{"compound": "HfTiSSe3", "space_group": "Pm", "system": "two-dimensional crystal, 1-layer", "method": "r2SCAN+D3(BJ)", "conduction band minimum below the vacuum level [eV]": 5.45}
{"compound": "(0 0 1) YRuO3 surface", "space_group": "Pnma", "system": "7.7 Å thick", "method": "HSE06", "remark": "doubtful", "conduction band minimum below the vacuum level [eV]": 4.02}